DFT results

Formula, Symmetry, Functional, Lattice parameter a [angstrom], Lattice parameter b [angstrom], c-axis length [angstrom]
orthorhombic Rb3PdMnO4, Cmcm, PBE+U, 6.439, 9.862, 11.39